First-principles data

K2CuVS4 in Fddd, (100) surface, 5.3 Å film by HSEsol => ionization potential (IP) 4.27 eV